Calculated properties

formula, space group, system, method, ionization energy [eV]
monoclinic PdSnS4, "P2/m, monoclinic", "sheet, 2-layer stack", MS-B86bl, 6.29